First-principles data

| formula | system | theory | remark | result |
|---|---|---|---|---|
| a free-standing (001) film of 6 cation layers cut from polar orthorhombic (Pca21) ZrO2 | polar axis c, 1×2 cell, with 2 × (OH⁻ added on the positive face and H⁺ added on the negative face), doped with 2 Lu for Zr and 1 O vacancy per 53 Å² cell, dopants in the outermost cation layer at the polarization's positive face | LDA on r2SCAN+rVV10 geometries | not checked against measurements | Lu dopant solution energy vs. bixbyite Lu₂O₃ taken in and monoclinic ZrO₂ expelled -0.015 eV per Lu |
| a free-standing (101) film of 6 cation layers cut from anatase (I41/amd) TiO2 | 2×1 cell, bare, doped with 2 Lu for Ti and 1 O vacancy per 39 Å² cell, dopants in the middle layers | LDA on r2SCAN+rVV10 geometries | not checked against measurements | solution energy (taking up bixbyite Lu2O3 and giving off rutile TiO2) 1.155 eV per Lu; magnitude of the doping-induced change in the vacuum-level step 0.45 eV |
| isolated slab with 6 metal-atom layers built from bulk P21/c HfO₂ in the (1̄11) orientation | adsorbate-free, 2 Lu substituted for Hf and 1 O removed per 44 Å² cell, Lu one cation layer below the outermost | r2SCAN+rVV10 | not checked against measurements; includes a move of the O vacancy to the surface | Lu dopant solution energy vs. bixbyite Lu₂O₃ taken in and monoclinic HfO₂ expelled 0.232 eV per Lu; doping-induced change in the vacuum level difference (dopant-side surface minus opposite surface) -0.80 eV |